r2SCAN predicts that Cr_{Zn} in cubic Zn3MgSe4 (P-43m) (ordered alloy) has a Cr–Se nearest-neighbour bond length for charge +2 of 2.37 angstrom, an off-center displacement of Cr (charge state +2) of 0.02 angstrom, a Cr–Se nearest-neighbour bond length for charge +1 of 2.45 angstrom, an off-center displacement of Cr (charge state +1) of 0.07 angstrom, a Cr–Se nearest-neighbour bond length for charge 0 of 2.52 angstrom and an off-center displacement of Cr (charge state 0) of 0.01 angstrom.